First-principles data

La4HfN5 (space group C2/m)
functional: DFT-r2SCAN
shear modulus G: 78 GPa
Young's modulus: 194 GPa

BaSr3Ti4O12 (space group #107)
functional: r2SCANh
magnetic moment per atom: 0.00 μB per atom

SrAl(BO3)F2 (space group P-62c)
functional: DFT-HSE06
theoretical minimum direct energy gap: 8.30 eV

ZrMn6Si6 (space group #191)
functional: DFT-r2SCAN
largest local moment: 2.22 μ_B
μ_0M: 0.00 T
magnitude of the spin polarisation of the Fermi-level density of states: 0.00 %
energy advantage of parallel spin alignment over the best alternative arrangement: -21 meV per magnetic atom